Computed values

Task: estimate the optB88-vdW result for rhombohedral K2LiAs (space group R3m, no. 160) (remark: doubtful: it relaxed to a cell whose proportions differ from the given one's by over 8%).
Answer: compression modulus 15 GPa

Q: What does MACE-MPA-0 (machine-learned potential) give for tetragonal YPt5As (space group P4/mmm, no. 123)?
A: The compression modulus is 182 GPa.

Task: estimate the HSE06 result for cubic NaRa2O6Cl (space group Fm-3m, no. 225).
Answer: compression modulus 88 GPa

Q: What does PET-MAD-S 1.6 (machine-learned potential) give for tetragonal Fr2K2OCl2 (space group I4/mmm, no. 139)?
A: The compression modulus is 16 GPa.

Task: estimate the PET-OMat-S (machine-learned potential) result for monoclinic Hg3Zn3SeS3Te2 (space group Cm, no. 8).
Answer: compression modulus 47 GPa

Q: What does PET-MAD-S 1.6 (machine-learned potential) give for trigonal Pb2SnS2Te (space group P3m1, no. 156)?
A: The compression modulus is 49 GPa.

Q: What does SevenNet-l3i5 (machine-learned potential) give for orthorhombic VPd3Au2 (space group Cmmm, no. 65) (remark: not the ground state)?
A: The compression modulus is 142 GPa.

Task: estimate the r²SCAN+rVV10 result for rhombohedral ordered GaSn0.5Si0.5Se (space group R3m, no. 160).
Answer: compression modulus 36 GPa

Task: estimate the PBEsol result for orthorhombic ScAgHfS4 (space group Imma, no. 74).
Answer: compression modulus 81 GPa

Task: estimate the PBE0-1/3 result for SrNb2O6 (space group Pbam).
Answer: compression modulus 129 GPa

Q: What does PBEsol give for tetragonal InGa2PAs2 (space group I-4m2, no. 119)?
A: The compression modulus is 68 GPa.

Q: What does PBEsol give for monoclinic YLuGe2O7 (space group C2, no. 5)?
A: The compression modulus is 130 GPa.

Task: estimate the PBEsol result for tetragonal Al2PtPd (space group P4/mmm, no. 123).
Answer: compression modulus 186 GPa

Task: estimate the HSE06 result for monoclinic Cu2CdSiO4 (space group C2/m, no. 12).
Answer: compression modulus 149 GPa

Q: What does PET-OMAD-S (machine-learned potential) give for chalcopyrite CdSiAs2 (space group I-42d)?
A: The compression modulus is 65 GPa.

Q: What does PET-OMAD-S (machine-learned potential) give for tetragonal Ag2CuSbTe4 (space group I-42m, no. 121)?
A: The compression modulus is 47 GPa.

Q: What does rVV10 give for trigonal Zr2TiTe6 (space group P-3m1, no. 164)?
A: The compression modulus is 31 GPa.

Q: What does PBEsol give for tetragonal WCu4Al3 (space group I4/mmm, no. 139)?
A: The compression modulus is 158 GPa.

Q: What does PET-OMAD-S+D3(BJ) (machine-learned potential) give for orthorhombic Mg2ZnS2Se (space group Cmc21, no. 36)?
A: The compression modulus is 61 GPa.

Q: What does PBEsol give for tetragonal YGe2TaO8 (space group I-4, no. 82)?
A: The compression modulus is 213 GPa.

Measurements on MgGeO3 (R-3) find a bulk modulus of 195 GPa (ilmenite, diamond-anvil powder XRD).
Task: estimate the r2SCAN result for ilmenite-type MgGeO3 (space group R-3).
Answer: compression modulus 191 GPa

Task: estimate the PBEsol result for tetragonal ZrTa3Cr8 (space group P-4m2, no. 115).
Answer: compression modulus 244 GPa

Q: What does LDA give for trigonal GeSb4Se7 (space group P-3m1, no. 164)?
A: The compression modulus is 51 GPa.

Q: What does PBEsol give for tetragonal MoFe2InN (space group P4/mmm, no. 123)?
A: The compression modulus is 221 GPa.